Simulation summary

Within SevenNet-0+D3(BJ) (machine-learned potential), Mg4 O8 Si1 Sn1 (F-43m) is found to have a polycrystalline P-wave velocity of 7.782 km s⁻¹, a transverse acoustic velocity vT in polycrystalline form of 4.257 km s⁻¹ and a Debye temperature from elastic constants of 646.2 K.

Bi1 Mn1 Sn1 (Fmmm) was studied in LDA, where its polycrystalline P-wave velocity equals 3.175 km s⁻¹, its transverse acoustic velocity vT in polycrystalline form equals 1.715 km s⁻¹ and its Debye temperature from elastic constants equals 206.6 K.

L12 Cu3Ag (Pm-3m) was studied in PET-OMat-S (machine-learned potential), where its polycrystalline P-wave velocity equals 4.329 km s⁻¹, its transverse acoustic velocity vT in polycrystalline form equals 2.026 km s⁻¹ and its Debye temperature from elastic constants equals 286.6 K.

Li6ZnCl8 (Fm-3m) was studied in SevenNet-0 (machine-learned potential), where its polycrystalline P-wave velocity equals 4.876 km s⁻¹, its transverse acoustic velocity vT in polycrystalline form equals 2.738 km s⁻¹ and its Debye temperature from elastic constants equals 344.8 K.

Within PET-OMat-S (machine-learned potential), Br3 La3 Mn1 (Pm-3m) (remark: not the ground state) is found to have a polycrystalline P-wave velocity of 3.575 km s⁻¹, a transverse acoustic velocity vT in polycrystalline form of 1.954 km s⁻¹ and a Debye temperature from elastic constants of 204.6 K.

Within PET-OMat-S (machine-learned potential), Al2 Co1 Ir1 (Fm-3m) is found to have a polycrystalline P-wave velocity of 5.668 km s⁻¹, a transverse acoustic velocity vT in polycrystalline form of 2.994 km s⁻¹ and a Debye temperature from elastic constants of 426.4 K.

Within PET-OMat-S (machine-learned potential), rock salt barium monoxide (Fm-3m) is found to have a polycrystalline P-wave velocity of 4.512 km s⁻¹, a transverse acoustic velocity vT in polycrystalline form of 2.542 km s⁻¹ and a Debye temperature from elastic constants of 300.1 K. Experiment gives it a longitudinal speed of sound of 4.523 km/s (rock salt, 298 K, adiabatic, Hill average of single-crystal constants, ultrasonic pulse), a transverse speed of sound of 2.476 km/s (rock salt, 296 K, adiabatic, Hill average of single-crystal constants, ultrasonic pulse) and a Debye temperature of 370 K (rock salt, calorimetric, from very high temperature heat capacity).

R8 germanium was studied in GFN1-xTB (tight binding), where its polycrystalline P-wave velocity equals 4.431 km s⁻¹, its transverse acoustic velocity vT in polycrystalline form equals 2.526 km s⁻¹ and its Debye temperature from elastic constants equals 296.4 K. In experiments on Ge (Fd-3m), the longitudinal speed of sound is 5400 m/s and the transverse speed of sound is 3.1 km/s (293 K). In experiments on Ge (diamond, Fd-3m), the Debye temperature is 370 K.

Within PBEsol, B1 indium(III) nitride is found to have a polycrystalline P-wave velocity of 6.090 km s⁻¹, a transverse acoustic velocity vT in polycrystalline form of 3.468 km s⁻¹ and a Debye temperature from elastic constants of 493.7 K. As measured, InN (wurtzite, P63mc) has a Debye temperature of 660 K (calorimetric, calorimetry).

Within SevenNet-0 (machine-learned potential), ZrC (zirconium monocarbide) (Fm-3m) (in the unit cell of ZrN) is found to have a polycrystalline P-wave velocity of 8.922 km s⁻¹, a transverse acoustic velocity vT in polycrystalline form of 4.965 km s⁻¹ and a Debye temperature from elastic constants of 713.3 K. Experimentally, unstrained ZrC (Fm-3m) has a longitudinal speed of sound of 8.24 km/s (298 K). Experimentally, unstrained ZrC (NaCl type, Fm-3m) has a Debye temperature of 617 K (298 K, diffraction, X-ray Debye-Waller factors).

B20 rhodium monosilicide was studied in LDA, where its polycrystalline P-wave velocity equals 6.721 km s⁻¹, its transverse acoustic velocity vT in polycrystalline form equals 3.367 km s⁻¹ and its Debye temperature from elastic constants equals 482.9 K.

Within SCAN, NaCl-type tin(II) sulfide is found to have a polycrystalline P-wave velocity of 4.504 km s⁻¹, a transverse acoustic velocity vT in polycrystalline form of 2.571 km s⁻¹ and a Debye temperature from elastic constants of 293.2 K. Experimentally, SnS (Pnma) has a longitudinal speed of sound of 3715 m/s (ultrasonic pulse echo), a transverse speed of sound of 1701 m/s (ultrasonic pulse echo) and a Debye temperature of 190 K (effective lattice temperature seen by Sn, high-temperature region, 119Sn Mössbauer recoil-free fraction).